First-principles data

encounter complex of Ru(CH₂CHCH₂)₂ and HI en route to the oxidative-addition product RuH(CH₂CHCH₂)₂I in the gas phase, calculated as a singlet by r2SCAN-D4//ωB97X-D3(BJ) (remark: not checked against measurements) => relative enthalpy at 298 K (vs. separated reactants) -60.9 kJ mol⁻¹
reaction 2 MoOCl4(g) + 9/2 H2(g) + NH3(g) → Mo2N(s) + 8 HCl(g) + 2 H2O(g) by RPBE//rev-vdW-DF2 (remark: this method missed its lab check, putting depositions too far uphill) => reaction energy from total electronic energies 1.73 eV, reaction Gibbs energy at 200 °C with all gaseous species at partial pressures of 1 bar -0.05 eV, reaction Gibbs energy at 300 °C with all gaseous species at partial pressures of 1 bar -0.44 eV, reaction Gibbs energy at 400 °C with all gaseous species at partial pressures of 1 bar -0.81 eV
In₂O₃ with an amorphous structure, In atom (bonded to 6 O; 2.63 Å from the defect) at interstitial H (charge -1; as a hydroxyl; nearest metals In at 2.4 Å, In at 2.6 Å, In at 2.6 Å, In at 2.9 Å and In at 2.9 Å) by r2SCAN (remark: not checked against measurements; a learned potential made the glass; it may ionize in a larger cell; metals trap two of the electrons, and in HSE06 such forms are almost never as stable as charge +1; includes a lasting rearrangement of the glass; without the cell's charged background, about 0.2 eV higher per unit of positive charge; with the core hole its sign may differ) => ΔE_B(In 1s, initial state) with respect to the pristine-film In average -0.04 eV, initial-state chemical shift of the In 1s XPS binding energy from the same atom's defect-free value 0.02 eV
MgZn₃Se₄ (space group P-43m, no. 215), Re dopant on a Mg site (Re_Mg), ordered phase of the alloy by DD-RSH-CAM => 0–0 transition energy for electron capture starting from charge state +2 2.43 eV, reorganisation energy λ for electron capture by a centre of charge +2 0.27 eV, average phonon energy ⟨ħω⟩ for electron trapping at a defect of charge +2 24 meV, lower limit of the Huang-Rhys parameter for electron capture at q = +2 11.2, classical barrier for nonradiative electron capture in the +2 charge state 4.37 eV, luminescence band maximum for radiative capture of an electron by the defect with charge +2 2.16 eV
AlN (aluminum nitride), complex formed by a S dopant on a N site and an Al-site vacancy (S_N–V_Al), charge 0, spin 1, about Cs symmetry, nucleus: Al with 3 N at 1.86 to 1.87 Å and 1 S at 2.25 Å, 3.83 Å from the atom with the most spin, mean of 2 alike by r2SCAN on HSE06 geometries (remark: the isotropic part lacks core polarization) => isotropic component of the aluminum-27 hyperfine interaction 2.41 MHz, ²⁷Al dipolar hyperfine coupling b (A_∥ = a_iso + 2b) 0.84 MHz
vacant In site close to the coherent, pseudomorphic In₀.₅Ga₀.₅As/InP(001) interface, distance from interface 1 into InP = 6.7 Å, 4 bonds to P by TASK (remark: one site in one model; the defect moves or rebonds away from this site; not converged with the cell's size; the same calculation in HSE06 missed its lab check) => effective Hubbard correlation energy U of the defect at charge 0 0.07 eV, effective Hubbard correlation energy U of the defect at charge -1 -0.83 eV, effective Hubbard correlation energy U of the defect at charge -2 0.47 eV
amorphous gallium-zinc oxide (2:1 Ga:Zn), Ga atom (bonded to 5 O; to 4 O without the defect; 2.72 Å from the defect) at interstitial H (charge -1; as a hydroxyl; nearest metals Ga at 2.5 Å, Zn at 2.6 Å, Ga at 2.7 Å, Zn at 2.7 Å and Zn at 2.9 Å) by r2SCAN (remark: not checked against measurements; a learned potential made the glass; metals trap two of the electrons; includes a lasting rearrangement of the glass; without the cell's charged background, about 0.2 eV higher per unit of positive charge; with the core hole its sign may differ) => ΔE_B(Ga 1s, initial state) with respect to the pristine-film Ga average -0.04 eV, initial-state chemical shift of the Ga 1s XPS binding energy from the same atom's defect-free value -0.34 eV
amorphous Ga-Zn oxide (Ga:Zn = 5:1), O atom (bonded to 3 Ga; 3.08 Å from the defect) at interstitial H (charge +1; as a hydroxyl; nearest metals Ga at 2.4 Å, Ga at 2.4 Å, Ga at 2.6 Å, Zn at 2.7 Å and Zn at 3.1 Å) by r2SCAN (remark: not checked against measurements; a learned potential made the glass; without the cell's charged background, about 0.2 eV higher per unit of positive charge; with the core hole its sign may differ) => ΔE_B(O 1s, initial state) with respect to the pristine-film O average 0.28 eV, initial-state chemical shift of the O 1s XPS binding energy from the same atom's defect-free value 0.00 eV
wurtzite-structure GaN containing 4.17 at.% lithium and 4.17 at.% tantalum relative to total cations, fully relaxed, one Ga₄₄Li₂Ta₂N₄₈ SQS, lowest unconstrained polarization switching pathway found for 48 f.u. by LDA (remark: not checked against measurements) => polarization switching barrier 106.5 meV per formula unit
amorphous indium-gallium oxide (1:2 In:Ga), O atom (bonded to 2 In and 2 Ga; 2.80 Å from the defect) at an O vacancy holding two H (charge +2; as one H on metal and a hydroxyl; the missing O was bonded to 2 Ga; nearest metals Ga at 1.8 Å, Ga at 2.0 Å, Ga at 2.7 Å, In at 3.3 Å and In at 3.5 Å) by HSE06 on r2SCAN geometries (remark: such values missed their lab check; a learned potential made the glass) => NQCC C_Q for ¹⁷O -3.24 MHz
gaseous Zr(CH2Ph)Cl3, name: (benzyl)trichlorozirconium by binary-encounter-Bethe (BEB) theory on G0W0 levels//ωB97X-D3(BJ) (remark: not checked against measurements) => total electron-impact ionization cross section at 70 eV 31.3 Å², total electron-impact ionization cross section at 100 eV 30.1 Å², total electron-impact ionization cross section at 200 eV 23.4 Å², total electron-impact ionization cross section at 500 eV 13.5 Å², total electron-impact ionization cross section at 1000 eV 8.16 Å²
RhAl (rhodium aluminide) (space group Pm-3m, no. 221), vacancy-mediated migration of Mn, Al-site substitutional–vacancy pair, vacancy also on the Al site by r2SCAN (remark: not checked against measurements; activation energies built on it missed their lab check) => migration barrier in all three dimensions 2.60 eV, highest transition-state energy among the impurity hops, referenced to the ground-state impurity–vacancy complex 2.60 eV
C on O's site near the interface of amorphous SiO2 on amorphous InGaZnO4, 1.2 Å into the amorphous SiO2 from interface 1 by HISS (remark: one site in one model; one charge is only metastable; includes a wider rearrangement of the stack; the same calculation in HSE06 missed its lab check) => thermodynamic charge-state transition energy (+2/+1) measured from the valence band top of amorphous InGaZnO₄ 4.80 eV, thermodynamic charge-state transition energy (+2/-1) measured from the valence band top of amorphous InGaZnO₄ 3.56 eV
CH₃CH₂I(ads) on Ru(0001) at a preadsorbed TMM coverage of 2.9 nm⁻², 1.02 nm² cell, tmm: trimethylenemethane by rev-vdW-DF2 => largest C-H bond length inside the adsorbate 1.10 Å, internal C-C bond length of the adsorbate 1.51 Å, intramolecular C–I bond length of the adsorbed species 2.18 Å
gaseous SbMe2(NEt2), name: (diethylamido)dimethylantimony by ωB97M-V//ωB97X-D3(BJ) => E(cation, optimized) − E(cation, neutral geometry) -0.51 eV
a-InGaZnO₄ (cooling rate 270 K/ps), In atom (bonded to 6 O; 3.58 Å from the defect) at an O vacancy with one H 3.0 Å away (charge -1; as H on metal; the missing O was bonded to 1 In, 1 Ga and 1 Zn; the metals nearest to the vacant site are Zn at 1.6 Å, In at 2.0 Å, Ga at 2.5 Å, Zn at 3.1 Å and Zn at 3.5 Å) by LAK on r2SCAN geometries (remark: such values missed their lab check, which had only other elements; a learned potential made the glass; it may ionize in a larger cell; metals trap two of the electrons, and in HSE06 such forms are almost never as stable as charge +1; includes a lasting rearrangement of the glass) => C_Q(¹¹⁵In) 310 MHz
amorphous gallium-zinc oxide (1:2 Ga:Zn), 11 O atoms (those within 4 Å of the defect) at an O vacancy (charge 0; the missing O was bonded to 1 Ga and 3 Zn; nearest metals Zn at 1.4 Å, Zn at 1.8 Å, Zn at 1.8 Å, Ga at 3.2 Å and Zn at 3.2 Å) by r2SCAN (remark: not checked against measurements; a learned potential made the glass; includes a lasting rearrangement of the glass) => mean O 1s ΔBE (initial state, same atoms, defective minus defect-free) 0.09 eV
bare bixbyite Y2O3(111), reaction Y* + 3 HCl(g) + DME(g) → Y vacancy holding 3 H + YCl3(DME)(g) (DME = 1,2-dimethoxyethane) at a top Y atom (originally bonded to 5 O), 1.94 nm² cell by HSE06-D3(BJ)//r2SCAN+rVV10 (remark: not checked against measurements) => overall reaction energy, normalized per atom removed -2.19 eV
polar orthorhombic hafnia (space group Pca2₁, no. 29), complex formed by a F dopant on an O site and a Sc dopant on a Hf site (F_O–Sc_Hf), charge +1, spin 1/2, on the O site with 3 Hf at a mean 2.10 Å, about C1 symmetry, nucleus: O with 3 Hf at 2.06 to 2.14 Å, 2.67 Å from the atom with the most spin by HSE06 (remark: a lower, rearranged state exists; the electron may be partly the host's own) => spin-up minus spin-down p occupation in the atom's PAW sphere 0.035 electrons
S_Si–H complex near the SiO₂/Si(001) interface (model 3), d_int = 3.7 Å (in Si, from interface #1) by HISS (remark: one site in one model; one charge is only metastable; the same calculation in HSE06 missed its lab check) => +1/0 trap level above the silicon valence band edge 1.49 eV, 0/-1 trap level above the silicon valence band edge 1.52 eV
HfZrO₄ (HZO) (space group Pc, no. 7), complex formed by a F dopant on an O site and a Ti dopant on a Hf site (F_O–Ti_Hf), polar orthorhombic phase, Hf and Zr in alternate (001) planes, charge 0, spin 1/2, on the O site with 2 Hf and 1 Zr at a mean 2.11 Å, about C1 symmetry, nucleus: F with 1 Ti at 2.15 Å, 1 Hf at 2.27 Å and 1 Zr at 2.29 Å, part of the defect, 2.15 Å from the atom with the most spin by HSE06 (remark: in a test radical the isotropic part was over 25% off the all-electron value) => smallest-magnitude ¹⁹F HFC tensor principal component -12.1 MHz, ¹⁹F hyperfine A-tensor eigenvalue with the second-largest absolute value -16.7 MHz, principal value of A(¹⁹F) with the largest magnitude 17.6 MHz, core contribution to the ¹⁹F Fermi-contact hyperfine coupling -2.24 MHz
CH₃CH(CH₃)NC(C)NCH(CH₃)CH₃* fragmentation step giving CH₃CH(CH₃)NCC* + CH₃CH(CH₃)N* on a CoSi₂(110) slab with an Co/Si mixed termination by rev-vdW-DF2 (remark: not checked against measurements) => energy change of the surface reaction, each species adsorbed on its own 0.10 eV
gas-phase protolysis NbH3Cp2 + HCOOH → NbH3(HCOO)Cp + CpH by transition-state theory with Eckart tunneling on PW6B95-D3(BJ)//ωB97X-D3(BJ) (remark: the same calculation in ωB97M-V missed its lab check on rates; part of the path wasn't followed, so the barrier may be higher) => log₁₀ of the second-order rate constant (cm³ molecule⁻¹ s⁻¹) in the infinite-pressure limit at 100 °C -36.6, log₁₀ of the second-order rate constant (cm³ molecule⁻¹ s⁻¹) in the infinite-pressure limit at 200 °C -31.8, log₁₀ of the second-order rate constant (cm³ molecule⁻¹ s⁻¹) in the infinite-pressure limit at 300 °C -28.7, log₁₀ of the second-order rate constant (cm³ molecule⁻¹ s⁻¹) in the infinite-pressure limit at 400 °C -26.4
As dangling bond (backed by one Al, one Ga and one In) with added NH2 near the interface of Al2O3 on As-terminated In0.5Ga0.5As(001), 1.1 Å deep in In₀.₅Ga₀.₅As, interface 1, top As-terminated In₀.₅Ga₀.₅As(001)/Al₂O₃ interface by HISS (remark: one site in one model; the site was built around H, so may be tight; a lower structure may be missing; the passivant also bonds to other atoms; not checked against measurements) => NH₂ binding energy (positive = bound) vs. the free radical, charge state 0 before and after 2.84 eV, E_b(NH₂) relative to the isolated NH₂ radical, E_b > 0 if bound, E_F = E_V of In₀.₅Ga₀.₅As 2.16 eV, passivation energy relative to a free NH₂ radical (positive for binding), mid-gap Fermi level in In₀.₅Ga₀.₅As 2.58 eV, E_b(NH₂) relative to the isolated NH₂ radical, E_b > 0 if bound, E_F = E_C of In₀.₅Ga₀.₅As 2.77 eV